DFT results

- Ca2Au4ZnGe3 (space group P-4m2, #115): DFT (r2SCAN) closest Au–Ge contact distance 2.48 angstrom, closest Au–Zn contact distance 2.59 angstrom, closest Ca–Ge contact distance 3.28 angstrom
- K3Ba2RuO6 (space group C2/m): DFT (r2SCAN) closest Ru–O contact distance 2.01 angstrom, closest K–O contact distance 2.62 angstrom, closest Ba–O contact distance 2.63 angstrom
- RbPbNpCl6 (space group P-31c): r2SCAN+rVV10 closest Np–Cl contact distance 2.75 angstrom, closest Pb–Cl contact distance 2.89 angstrom, closest Rb–Cl contact distance 3.25 angstrom
- ThZnGe2 (space group I4/mmm, #139): DFT (r2SCAN) closest Zn–Ge contact distance 2.60 angstrom, Ge–Ge nearest-neighbor distance 2.87 angstrom, closest Th–Ge contact distance 3.08 angstrom
- Hf2Pd (space group I4/mmm, #139): DFT (r2SCAN) closest Hf–Pd contact distance 2.88 angstrom
- WPd12In3 (space group P4/mmm): DFT (r2SCAN) Pd–Pd nearest-neighbor distance 2.71 angstrom, closest W–Pd contact distance 2.71 angstrom, closest Pd–In contact distance 2.78 angstrom
- CdInCrO4 (space group Imma, #74): r2SCAN+U closest Cr–O contact distance 2.01 angstrom, closest In–O contact distance 2.15 angstrom, closest Cd–O contact distance 2.16 angstrom
- Tl3AsSe4 (space group Pnma, #62): r2SCAN+rVV10 closest As–Se contact distance 2.33 angstrom, closest Tl–Se contact distance 3.14 angstrom
- MgSi (space group Pnma, #62): DFT (r2SCAN) Si–Si nearest-neighbor distance 2.37 angstrom, closest Mg–Si contact distance 2.71 angstrom
- CsNaTcCl6 (space group P-31c): r2SCAN+rVV10 closest Tc–Cl contact distance 2.37 angstrom, closest Na–Cl contact distance 2.75 angstrom, closest Cs–Cl contact distance 3.42 angstrom
- HfPt4Cu3 (space group I4/mmm, #139): DFT (r2SCAN) closest Pt–Cu contact distance 2.63 angstrom, closest Hf–Pt contact distance 2.74 angstrom
- C15H13ClI2N2O3 (space group P-1, #2): r2SCAN+rVV10 closest H–O contact distance 0.98 angstrom, closest H–N contact distance 1.03 angstrom, closest C–H contact distance 1.08 angstrom, closest C–O contact distance 1.23 angstrom, closest C–N contact distance 1.29 angstrom, C–C nearest-neighbor distance 1.38 angstrom
- CdTaSbO6 (space group P-31c, #163): DFT (r2SCAN) closest Sb–O contact distance 1.99 angstrom, closest Ta–O contact distance 1.99 angstrom, closest Cd–O contact distance 2.35 angstrom
- MgMnBr6 (space group P-31m, #162): r2SCAN+U+rVV10 closest Mn–Br contact distance 2.48 angstrom, closest Mg–Br contact distance 2.64 angstrom
- Rb3Y2ScSe6 (space group C2/m, #12): r2SCAN+rVV10 closest Sc–Se contact distance 2.76 angstrom, closest Y–Se contact distance 2.87 angstrom, closest Rb–Se contact distance 3.36 angstrom
- YGaTe2 (space group R-3m): r2SCAN+rVV10 closest Y–Te contact distance 3.09 angstrom, closest Ga–Te contact distance 3.18 angstrom
- Mg6CoGa2 (space group Imm2, #44): DFT (r2SCAN) Co–Co nearest-neighbor distance 2.29 angstrom, closest Mg–Co contact distance 2.59 angstrom, closest Mg–Ga contact distance 2.81 angstrom
- Sc2OI3 (space group C2/m, #12): r2SCAN+rVV10 closest Sc–O contact distance 2.06 angstrom, closest Sc–I contact distance 2.88 angstrom
- Y3Ni4 (space group Cmcm, #63): DFT (r2SCAN) Ni–Ni nearest-neighbor distance 2.40 angstrom, closest Y–Ni contact distance 2.79 angstrom
- TiFeGe (space group P-62m, #189): DFT (r2SCAN) closest Fe–Ge contact distance 2.39 angstrom, closest Ti–Ge contact distance 2.62 angstrom
- Cs3PaCl8 (space group I-42m, #121): r2SCAN+rVV10 closest Pa–Cl contact distance 2.66 angstrom, closest Cs–Cl contact distance 3.39 angstrom
- NaAm3I8 (space group R-3m): r2SCAN+rVV10 closest Am–I contact distance 3.17 angstrom, closest Na–I contact distance 3.18 angstrom
- NbNi2TeSe2 (space group P21/m, #11): r2SCAN+rVV10 closest Ni–Se contact distance 2.34 angstrom, closest Nb–Se contact distance 2.49 angstrom, closest Ni–Te contact distance 2.54 angstrom
- NiPdAlF6 (space group C2/c): r2SCAN+U closest Al–F contact distance 1.79 angstrom, closest Ni–F contact distance 1.98 angstrom, closest Pd–F contact distance 2.28 angstrom